Simulation summary

r2SCAN+rVV10, from the Fermi surface gives PdTeI (P42/mmc, #131) a mean free-carrier plasma frequency ωpl of 4.02 eV. r2SCAN, from the Fermi surface gives Zr3SiN (Cmcm, #63) a mean free-carrier plasma frequency ωpl of 3.24 eV.